First-principles data

Q: What does r2SCAN+SOC give for Al7P5As2 (R3m, rhombohedral) (remark: doubtful: it includes the strain energy of another functional's geometry)?
A: The E_f is -0.7 eV per atom.

Q: What does GGA-PBEsol give for CuZn2AlTe4 (I-42m)?
A: The E_f is -0.3 eV per atom.

Task: estimate the HSE result for TiNiCuAl intermetallic (F-43m, cubic) (remark: doubtful: it includes the strain energy of another functional's geometry).
Answer: E_f -0.5 eV per atom

Q: What does vdW-DF-cx give for Ge2Sn (P4/nmm, tetragonal) (remark: doubtful: it includes the strain energy of another functional's geometry)?
A: The E_f is 0.2 eV per atom.